## LiTlO2 (I41/amd)
DFT-r2SCAN results
highest phonon frequency ω_max: 553 cm^-1
highest zone-centre LO frequency: 552 cm^-1
average phonon frequency: 237 cm^-1
Debye temperature from the mean lattice vibrational frequency: 454 K
largest phonon band gap: 0 cm^-1
ZPVE: 44.0 meV atom⁻¹